First-principles data

trigonal In<sub>4</sub>Al<sub>2</sub>AsSb<sub>5</sub> in P3m1, under biaxial strain of -2% in the (0001) plane
functional: PET-OMat-S (machine-learned potential)
V/N: 32.3 Å³/atom

orthorhombic Rh-Cu compound RhCu<sub>5</sub> in Cmmm
functional: PBEsol
minimum optical phonon frequency ω<sub>min</sub> at the Γ point (imaginary modes negative): 146.4 1/cm